Simulation summary

With DD-PBE0 on HSE06 geometries, we obtain for Pd_Hf in monoclinic HfO2 (charge +2, spin 1, about C1 symmetry, nucleus: O with 3 Hf at 2.06 to 2.12 Å, 4.68 Å from the atom with the most spin) an a_iso(¹⁷O) of -6.26 MHz, a ¹⁷O anisotropic HFCC A_aniso (A∥ = A_iso + 2A_aniso) of -8.20 MHz, an oxygen-17 quadrupole coupling constant (QCC) of -0.87 MHz and an integrated spin magnetization in the atom's Voronoi volume of 0.097 electrons.

Calculations on Mg on Al's site next to Y on Al's site in α-Al2O3 (space group R-3c) (charge +2, spin 3/2, about C1 symmetry, nucleus: O with 3 Al at 1.90 to 1.95 Å, 1 O at 2.18 Å and 1 Mg at 2.41 Å, 2.79 Å from the atom with the most spin) with DFT-HSE06 yield an a_iso(¹⁷O) of -19.1 MHz, a ¹⁷O anisotropic HFCC A_aniso (A∥ = A_iso + 2A_aniso) of -33.3 MHz, an oxygen-17 quadrupole coupling constant (QCC) of -9.85 MHz, a nuclear quadrupole coupling asymmetry η of 0.22, an integrated spin magnetization in the atom's Voronoi volume of 0.623 electrons and a local s-channel spin population (PAW-sphere projection) of 0.012 electrons.

Calculations on Mn_Zr in m-ZrO2 (charge +1, spin 2, about C1 symmetry, nucleus: O with 1 Mn at 1.89 Å and 3 Zr at 2.19 to 2.32 Å, 1.89 Å from the atom with the most spin) with r2SCAN on HSE06 geometries (remark: in a test radical the isotropic part was over 25% off the all-electron value) yield an a_iso(¹⁷O) of 0.74 MHz and a ¹⁷O anisotropic HFCC A_aniso (A∥ = A_iso + 2A_aniso) of 2.47 MHz.

Calculations on the Al_Ge–Y_Ge center in α-quartz GeO2 (charge -1, spin 1/2, about C1 symmetry, nucleus: O with 1 Al at 1.72 Å and 1 Ge at 1.72 Å, 2.63 Å from the atom with the most spin) with r2SCAN on HSE06 geometries (remark: in a test radical the isotropic part was over 25% off the all-electron value) yield an a_iso(¹⁷O) of -2.77 MHz and a ¹⁷O anisotropic HFCC A_aniso (A∥ = A_iso + 2A_aniso) of -9.13 MHz.

With r2SCAN on HSE06 geometries, we obtain for the B_Mg–Ga_Mg center in MgO (charge +1, spin 1/2, about Cs symmetry, nucleus: O with 1 Ga at 1.96 Å and 4 Mg at 1.99 to 2.12 Å, 2.76 Å from the atom with the most spin, mean of 2 alike) (remark: this charge is never the stable one; in a test radical the isotropic part was over 25% off the all-electron value) an a_iso(¹⁷O) of -48.8 MHz and a ¹⁷O anisotropic HFCC A_aniso (A∥ = A_iso + 2A_aniso) of -4.82 MHz.

With PBEsol on HSE06 geometries, we obtain for the Ge_Y–N_O center in bixbyite Y2O3 (charge -1, spin 1/2, on the Y site with 6 O at a mean 2.28 Å, about C1 symmetry, nucleus: O with 1 Ge at 1.95 Å and 3 Y at 2.31 to 2.48 Å, 1.95 Å from the atom with the most spin) (remark: this charge is never the stable one) an a_iso(¹⁷O) of -76.7 MHz, a ¹⁷O anisotropic HFCC A_aniso (A∥ = A_iso + 2A_aniso) of -14.1 MHz, an oxygen-17 quadrupole coupling constant (QCC) of -4.70 MHz and an integrated spin magnetization in the atom's Voronoi volume of 0.103 electrons.

Calculations on Sr on Hf's site next to Y on Hf's site in HfZrO4 (space group Pc) (polar orthorhombic phase, Hf and Zr in alternate (001) planes, charge 0, spin 1/2, about C1 symmetry, nucleus: O with 2 Zr at 2.11 to 2.13 Å, 1 O at 2.30 Å and 1 Sr at 2.45 Å, with the most spin) with PBEsol on HSE06 geometries (remark: a lower, rearranged state exists) yield an a_iso(¹⁷O) of -29.6 MHz, a ¹⁷O anisotropic HFCC A_aniso (A∥ = A_iso + 2A_aniso) of -79.8 MHz, an oxygen-17 quadrupole coupling constant (QCC) of -8.28 MHz and an integrated spin magnetization in the atom's Voronoi volume of 0.526 electrons.

With PBEsol on HSE06 geometries, we obtain for v_Si in tetragonal HfSiO4 (space group I4_1/amd) (charge +2, spin 2, about Cs symmetry, nucleus: O with 1 Si at 1.86 Å and 2 Hf at 2.28 to 2.30 Å, 4.56 Å from the atom with the most spin, mean of 2 alike) (remark: a lower, rearranged state exists; the state is in doubt) an a_iso(¹⁷O) of -5.82 MHz, a ¹⁷O anisotropic HFCC A_aniso (A∥ = A_iso + 2A_aniso) of -22.1 MHz, an oxygen-17 quadrupole coupling constant (QCC) of -7.51 MHz and an integrated spin magnetization in the atom's Voronoi volume of 0.633 electrons.

With DD-PBE0 on HSE06 geometries, we obtain for the Ga_Sn–N_O center in rutile SnO2 (space group P4_2/mnm) (charge -1, spin 1/2, about C2v symmetry, nucleus: O with 3 Sn at 2.04 to 2.09 Å, 2.71 Å from the atom with the most spin) an a_iso(¹⁷O) of 6.49 MHz, a ¹⁷O anisotropic HFCC A_aniso (A∥ = A_iso + 2A_aniso) of -1.09 MHz, an oxygen-17 quadrupole coupling constant (QCC) of 6.23 MHz and an integrated spin magnetization in the atom's Voronoi volume of -0.001 electrons.